Compound & Symmetry & Theory & Formation energy [eV/atom] \\
\hline
ZrTiV2Si8 & C222 & PET-OMAD-S (machine-learned potential) & -0.6 \\